First-principles data

compound; space group; method; formation enthalpy [eV/atom]
CuHg2GaS4; Aem2, orthorhombic; GGA-PBEsol; -0.38